DFT results

half-Heusler FeTiTe
functional: r2SCAN
ρ$_{calc}$: 7.70 g/cm^3
energy relative to competing phases: 150 meV/atom
atomization energy per atom: 4.28 eV per atom

AgGaTeSe (space group I2$_{1}$2$_{1}$2$_{1}$, no. 24)
functional: r2SCAN
shear elastic modulus: 17 GPa
Young modulus: 46 GPa

Li$_{2}$GeO$_{3}$ (space group Cmc2$_{1}$, no. 36)
functional: r2SCAN
shear elastic modulus: 45 GPa
Young modulus: 112 GPa

HfNb$_{2}$C$_{2}$ (space group C2/c, no. 15)
functional: r2SCAN
shear elastic modulus: 115 GPa
Young modulus: 292 GPa